DFT results

1. (0001)-oriented β-Si3N4 with surface concentrations of 6.0 × 10¹⁴ OH/cm² and 6.0 × 10¹⁴ NH/cm², C atom (bonded to 2 H, C and Ga; one of 3 alike) of intact adsorbed GaEt3, adsorption density 0.67 nm⁻²: r²SCAN ΔSCF on r²SCAN+rVV10 geometries (remark: not checked against measurements; the surface is metastable, as it has a lower form) core-level C 1s binding-energy shift (relative to C bonded to 2 H, C and Ga in gaseous GaEt3) -0.88 eV, initial-state part of the C 1s shift (relative to C bonded to 2 H, C and Ga in gaseous GaEt3) -0.05 eV, final-state (screening) part of the C 1s shift (relative to C bonded to 2 H, C and Ga in gaseous GaEt3) -0.83 eV
2. Ru(0001) fully covered with fcc-site H, C atom (bonded to 3 H and Al; one of 2 alike) of intact adsorbed AlHMe2, adsorption density 0.99 nm⁻²: PBEsol ΔSCF on r²SCAN+rVV10 geometries (remark: not checked against measurements; a bond of the surface opens) core-level C 1s binding-energy shift (relative to C bonded to 3 H and Al in gaseous AlHMe2, after adding the adsorbate-free surface's work function) -1.81 eV
3. silylated SiO2 (α-cristobalite, (101) face) with 2.4 –OSi(CH₃)₃ and 2.4 residual OH per nm², C atom (in a molecule with no bond to the surface; bonded to 2 H, N and C) of intact adsorbed (3-aminopropyl)triethoxysilane, adsorption density 0.61 nm⁻²: HSE06 ΔSCF on r²SCAN+rVV10 geometries (remark: not checked against measurements; one of several forms of this termination) core-level C 1s binding-energy shift (relative to C bonded to 2 H, N and C in gaseous APTES) -0.50 eV
4. ZnO(10-10) (wurtzite, clean surface), C atom (in C2H6In; bonded to 3 H and In; one of 2 alike) of the adsorbed product of the step InMe3 → InMe2* + Me*, adsorption density 0.75 nm⁻²: HSE06 ΔSCF on r²SCAN+rVV10 geometries (remark: not checked against measurements; the product may have lower forms) core-level C 1s binding-energy shift (relative to C bonded to 3 H and In in gaseous InMe3) -0.30 eV